{"formula": "rhombohedral Ba3 Li1 O6 Ru1", "sg": "R-3c, no. 167", "xc": "r²SCAN", "largest local moment [μB]": 1.58, "net magnetization [T]": 0.00, "E(lowest non-FM order) − E(FM) [meV per magnetic atom]": -20}
{"formula": "tetragonal Cu1 Ir1 Ti6", "sg": "I4/mmm, no. 139", "xc": "r²SCAN", "largest local moment [μB]": 1.11, "net magnetization [T]": 0.63, "absolute DOS spin polarization at EF [%]": 10, "E(lowest non-FM order) − E(FM) [meV per magnetic atom]": 14}
{"formula": "Cu2ZnFeAl3Te8", "sg": "Cmm2", "xc": "r2SCAN+rVV10", "largest local moment [μB]": 3.41, "net magnetization [T]": 0.00, "E(lowest non-FM order) − E(FM) [meV per magnetic atom]": -364}
{"formula": "monoclinic Si1 Y8", "sg": "P2_1/c, no. 14", "xc": "r²SCAN", "remark": "the magnetic order is undecided", "largest local moment [μB]": 0.42, "net magnetization [T]": 0.19, "absolute DOS spin polarization at EF [%]": 2, "E(lowest non-FM order) − E(FM) [meV per magnetic atom]": 1}
{"formula": "orthorhombic Ag4 Ba1 Hf1", "sg": "Pmma, no. 51", "xc": "r²SCAN", "remark": "the magnetic order is undecided", "largest local moment [μB]": 0.08, "net magnetization [T]": 0.02, "absolute DOS spin polarization at EF [%]": 1}
{"formula": "monoclinic Al1 Se3 Ti1", "sg": "C2/m, no. 12", "xc": "r2SCAN+rVV10", "remark": "the magnetic order is undecided", "largest local moment [μB]": 0.80, "net magnetization [T]": 0.10, "absolute DOS spin polarization at EF [%]": 100, "E(lowest non-FM order) − E(FM) [meV per magnetic atom]": 0.0}
{"formula": "Hf2MnCo", "sg": "Fm-3m", "xc": "r²SCAN", "largest local moment [μB]": 1.16, "net magnetization [T]": 0.00, "absolute DOS spin polarization at EF [%]": 0.00, "E(lowest non-FM order) − E(FM) [meV per magnetic atom]": -58}
{"formula": "Ti2VAl", "sg": "Fm-3m", "xc": "r²SCAN", "largest local moment [μB]": 1.95, "net magnetization [T]": 0.32, "absolute DOS spin polarization at EF [%]": 30, "E(lowest non-FM order) − E(FM) [meV per magnetic atom]": 146}
{"formula": "tetragonal Co1 Cr2 Ga1", "sg": "P4mm, no. 99", "xc": "r²SCAN", "largest local moment [μB]": 2.72, "net magnetization [T]": 0.03, "absolute DOS spin polarization at EF [%]": 48, "measured": "Co1 Cr2 Ga1 (phase not stated): saturation magnetisation = 0.0528 T (possibly incomplete atomic order)"}
{"formula": "triclinic Ag2 Bi1 Ge1 O5", "sg": "P-1, no. 2", "xc": "r2SCAN+rVV10", "largest local moment [μB]": 0.44, "net magnetization [T]": 0.09}
{"formula": "triclinic Ba1 Ir1 O4", "sg": "P-1, no. 2", "xc": "r²SCAN", "remark": "the magnetic order is undecided", "largest local moment [μB]": 0.32, "net magnetization [T]": 0.00, "E(lowest non-FM order) − E(FM) [meV per magnetic atom]": -1}
{"formula": "rhombohedral O18 Ru3 Sr6 Ta1 Ti1", "sg": "R3, no. 146", "xc": "r²SCAN", "largest local moment [μB]": 1.46, "net magnetization [T]": 0.00, "E(lowest non-FM order) − E(FM) [meV per magnetic atom]": -46}
{"formula": "triclinic Cu1 Nd2 O6 Ti1", "sg": "P-1, no. 2", "xc": "r²SCAN", "remark": "4f moments left out", "largest local moment [μB]": 0.66, "net magnetization [T]": 0.00, "E(lowest non-FM order) − E(FM) [meV per magnetic atom]": -8.7}
{"formula": "triclinic Ni1 O7 W2", "sg": "P-1, no. 2", "xc": "r2SCAN+U+rVV10", "largest local moment [μB]": 1.70, "net magnetization [T]": 0.00, "E(lowest non-FM order) − E(FM) [meV per magnetic atom]": -6}
{"formula": "rhombohedral As3 Co1 Cu1 Mg1 Zn2", "sg": "R-3m, no. 166", "xc": "r2SCAN+rVV10", "largest local moment [μB]": 1.59, "net magnetization [T]": 0.00, "absolute DOS spin polarization at EF [%]": 0.00, "E(lowest non-FM order) − E(FM) [meV per magnetic atom]": -102}
{"formula": "SrMn3O4", "sg": "P21", "xc": "r2SCAN+U", "largest local moment [μB]": 4.05, "net magnetization [T]": 0.00, "E(lowest non-FM order) − E(FM) [meV per magnetic atom]": -118}
{"formula": "rhombohedral Nb2 O7 Sm2", "sg": "R3m, no. 160", "xc": "r²SCAN", "remark": "4f moments left out; the magnetic order is undecided", "largest local moment [μB]": 0.30, "net magnetization [T]": 0.00}
{"formula": "monoclinic Mn9 Nb2 Ti5 Zn2", "sg": "C2, no. 5", "xc": "r²SCAN", "remark": "the magnetic order is undecided", "largest local moment [μB]": 3.34, "net magnetization [T]": 0.00, "absolute DOS spin polarization at EF [%]": 0.00}
{"formula": "rhombohedral Ni3 O6 Os1", "sg": "R3, no. 146", "xc": "r2SCAN+U", "largest local moment [μB]": 1.64, "net magnetization [T]": 0.00, "absolute DOS spin polarization at EF [%]": 100}
{"formula": "trigonal Ba1 Co4 Pt2", "sg": "P-3, no. 147", "xc": "r²SCAN", "remark": "the magnetic order is undecided", "largest local moment [μB]": 2.02, "net magnetization [T]": 0.69, "absolute DOS spin polarization at EF [%]": 56, "E(lowest non-FM order) − E(FM) [meV per magnetic atom]": 0.0}
{"formula": "triclinic Al1 Cu3 La1 O12 Re1 Tc2", "sg": "P-1, no. 2", "xc": "r2SCAN+U", "largest local moment [μB]": 1.54, "net magnetization [T]": 0.00, "absolute DOS spin polarization at EF [%]": 100}
{"formula": "tetragonal C1 P2 Sr2 Y2", "sg": "P4mm, no. 99", "xc": "r²SCAN", "remark": "the magnetic order is undecided", "largest local moment [μB]": 0.04, "net magnetization [T]": 0.03, "absolute DOS spin polarization at EF [%]": 16}
{"formula": "tetragonal B1 Co1 O5 Ru1", "sg": "P4/nmm, no. 129", "xc": "r2SCAN+U", "largest local moment [μB]": 2.49, "net magnetization [T]": 0.00, "E(lowest non-FM order) − E(FM) [meV per magnetic atom]": -38}
{"formula": "orthorhombic Cu1 O6 Sc2 Te1", "sg": "Pnma, no. 62", "xc": "r2SCAN+rVV10", "largest local moment [μB]": 0.57, "net magnetization [T]": 0.00, "E(lowest non-FM order) − E(FM) [meV per magnetic atom]": -48}